Computed values

BiO6SbSr2 in R3 was studied in MACE-MPA-0+D3(BJ) (machine-learned potential) (remark: doubtful: the cell and its end members may not have kept one structure), where its alloy formation enthalpy from the R3 parent compounds SrBiO3 and SrSbO3 equals -133.0 meV per atom.